- Ca2RhF8 in C2/m, (001) surface, 8.5 Å film: vdW-DF2 valence band maximum below the vacuum level 6.4 eV
- brookite titanium dioxide(010) surface in Pbca, 9.2 Å slab: r2SCAN meta-GGA valence band maximum below the vacuum level 8.2 eV; vs experiment: TiO2 (anatase, I41/amd): ionisation energy 7.3 eV (valence band maximum relative to vacuum)
- SrPdF6(11-20) surface in R-3m, 10.9 Å slab: GGA-PBEsol valence band maximum below the vacuum level 8.4 eV
- trirutile nickel tantalate(100) surface, 4.7 Å slab: r²SCAN+rVV10 valence band maximum below the vacuum level 7.2 eV
- MoSTe in Pmmn, two-dimensional crystal, 2-layer-thick film: HSE06+D3 valence band maximum below the vacuum level 5.4 eV
- zinc metatitanate(110) surface in P-1, 11.7 Å slab: GGA-PBEsol valence band maximum below the vacuum level 6.1 eV
- ordered Zr0.25Ti0.75Se2, two-dimensional crystal: SCAN+rVV10 valence band maximum below the vacuum level 5.5 eV
- NaTl2CrCl6(10-10) surface in P-3m1, 11.9 Å slab: HSE12s valence band maximum below the vacuum level 7.6 eV
- melilite-type Ba2CuGe2O7(100) surface, 12.7 Å slab: GGA-PBEsol valence band maximum below the vacuum level 4.1 eV
- Ag2AlBSe4(100) surface in I-4, 14.4 Å slab: mBEEF valence band maximum below the vacuum level 5.9 eV
- TiMo2S5Se in Cm, two-dimensional crystal, 2-layer-thick film: r²SCAN+D3(BJ) (remark: doubtful) valence band maximum below the vacuum level 6.1 eV
- bismuth oxyselenide(001) surface in C2/c, 8.6 Å slab: DFT-LDA valence band maximum below the vacuum level 6.1 eV; vs experiment: Bi2O2Se (I4/mmm): ionisation energy 5.1 eV (n-type, valence band level)
- BiSF in Pnma, two-dimensional crystal, 3-layer-thick film: HSE06+D3(BJ) valence band maximum below the vacuum level 6.6 eV
- molybdenum dichloride dioxide in Cc, two-dimensional crystal, 2-layer-thick film: rVV10 valence band maximum below the vacuum level 8.1 eV
- ordered Sn0.25Ge0.75(010) surface in Imm2, 6.8 Å thick hydrogen-passivated film: HSE06 hybrid DFT valence band maximum below the vacuum level 4.7 eV
- SrBiO2Br(010) surface in P2_1/m, 8.5 Å slab: r²SCAN+D3(BJ)-ATM valence band maximum below the vacuum level 5.9 eV